Simulation summary

At the DD-r2SCANH level, S substituting for P in RbK2P (space group Fm-3m) (1 in 8) (remark: doubtful) shows a total spin magnetic moment of the cell of 1 μ_B.
At the LDA level, Ga_Zn (next to 4 S) in ordered Mg0.5Zn0.5S0.75Se0.25 (space group R3m) (1 in 8) (remark: doubtful: the moment doesn't fit the electron count, so bands are partly filled on this k-mesh) shows a total spin magnetic moment of the cell of 0.630 μ_B and a maximum spin magnetic moment on a single atom of 0.260 μ_B.
According to r2SCAN, V_Rb^{0} (site 3 of 3) in ordered Rb1.5K0.5AuSb (space group Pm) (32-atom cell) has a total spin magnetic moment of the cell of 1 μ_B and a maximum spin magnetic moment on a single atom of 0.072 μ_B.
According to mBJ, a neutral Si vacancy (site 2 of 6) in SnSi6 (space group C2/m) (42-atom cell) (remark: doubtful: the moment doesn't fit the electron count, so bands are partly filled on this k-mesh) has a total spin magnetic moment of the cell of 0.577 μ_B and a maximum spin magnetic moment on a single atom of 0.197 μ_B.
At the r2SCAN level, a neutral H interstitial in Cs2Au2SnS4 (space group Fddd) (36-atom cell) shows a total spin magnetic moment of the cell of 1 μ_B and a maximum spin magnetic moment on a single atom of 0.185 μ_B.
At the r2SCAN level, Co_Li in LiSc2NbO6 (space group R3) (1 in 4) shows a total spin magnetic moment of the cell of 2 μ_B and a maximum spin magnetic moment on a single atom of 2.025 μ_B.
At the rVV10 level, V_Ti^{0} in ZrTiSnS6 (space group P3m1) (36-atom cell) (remark: doubtful: the moment doesn't fit the electron count, so bands are partly filled on this k-mesh) shows a total spin magnetic moment of the cell of 0.667 μ_B and a maximum spin magnetic moment on a single atom of 0.106 μ_B.
At the PBEsol level, Cl_O (4-fold site) in MgCuVO4 (space group Cmcm) (1 in 16) shows a total spin magnetic moment of the cell of 1 μ_B and a maximum spin magnetic moment on a single atom of 0.639 μ_B.
At the r2SCAN level, Sc substituting for Ti in ilmenite NiTiO3 (space group R-3) (1 in 8) (remark: not the ground state) shows a total spin magnetic moment of the cell of 15 μ_B and a maximum spin magnetic moment on a single atom of 1.643 μ_B.
At the PBEsol+SOC level, Nb_Mg in antifluorite Mg2Si (2.5% Nb) (remark: doubtful: the moment doesn't fit the electron count, so bands are partly filled on this k-mesh) shows a total spin magnetic moment of the cell of 1.674 μ_B, a maximum spin magnetic moment on a single atom of 0.682 μ_B and a largest absolute orbital contribution to an atom's magnetic moment of 0.037 μ_B.
According to r2SCAN, Si_Co in fct CoPt (1 in 16) (remark: doubtful) has a total spin magnetic moment of the cell of 36.97 μ_B.
According to AM05, Zr_Ag in AgBC4N4 (space group P-43m) (1 in 4) has a total spin magnetic moment of the cell of 0.999 μ_B and a maximum spin magnetic moment on a single atom of 0.414 μ_B.
At the AK13 level, a neutral Cd vacancy in CdHgZn2S4 (space group I-4) (32-atom cell) (remark: doubtful: the moment doesn't fit the electron count, so bands are partly filled on this k-mesh) shows a total spin magnetic moment of the cell of 1.543 μ_B and a maximum spin magnetic moment on a single atom of 0.204 μ_B.
According to vdW-DF2, a neutral H interstitial in BaCoO2 (space group P3121) (36-atom cell) has a total spin magnetic moment of the cell of 26 μ_B and a maximum spin magnetic moment on a single atom of 2.497 μ_B.
At the MGGAC level, F_i^{0} in KNbO3 (space group Amm2) (30-atom cell) shows a total spin magnetic moment of the cell of 1 μ_B and a maximum spin magnetic moment on a single atom of 0.493 μ_B.
At the TASK level, V_Ga^{0} (site 4 of 4) in Ga2AlN3 (space group Pm) (48-atom cell) shows a total spin magnetic moment of the cell of 3 μ_B and a maximum spin magnetic moment on a single atom of 0.548 μ_B.
At the PBEsol level, As_Se (site 1 of 3) in La3AgSiSe7 (space group P63) (1 in 28) shows a total spin magnetic moment of the cell of 1 μ_B and a maximum spin magnetic moment on a single atom of 0.192 μ_B.
According to PBEsol, Sn substituting for Sb in Sr3SbBr3 (space group Pm-3m) (1 in 4) (remark: doubtful: the moment doesn't fit the electron count, so bands are partly filled on this k-mesh) has a total spin magnetic moment of the cell of 0.775 μ_B and a maximum spin magnetic moment on a single atom of 0.181 μ_B.
At the PBEsol level, F_i^{0} in CsLaPbF6 (space group P3) (27-atom cell) shows a total spin magnetic moment of the cell of 1 μ_B and a maximum spin magnetic moment on a single atom of 0.203 μ_B.
According to r2SCAN, O_i^{0} in CaFeTeO6 (space group P312) (27-atom cell) has a total spin magnetic moment of the cell of 8 μ_B and a maximum spin magnetic moment on a single atom of 1.875 μ_B.
At the HSE12 level, vanadium on the Zr site in WC-type ZrTe (1 in 18) shows a total spin magnetic moment of the cell of 1.993 μ_B and a maximum spin magnetic moment on a single atom of 2.624 μ_B.
According to PBEsol+D3(BJ), Sr_Rb in vacancy-ordered double perovskite Rb2SnCl6 (space group Fm-3m) (1 in 8) (remark: doubtful: the moment doesn't fit the electron count, so bands are partly filled on this k-mesh) has a total spin magnetic moment of the cell of 0.750 μ_B and a maximum spin magnetic moment on a single atom of 0.226 μ_B.
At the MS-PBEl level, Cu_i^{0} in ordered Hf0.5Zr0.5O2 (space group I41md) (24-atom cell) shows a total spin magnetic moment of the cell of 1 μ_B and a maximum spin magnetic moment on a single atom of 0.187 μ_B.
At the TASK level, S_O in BaRhSbO6 (space group P312) (16.7% S) shows a total spin magnetic moment of the cell of 2 μ_B and a maximum spin magnetic moment on a single atom of 1.045 μ_B.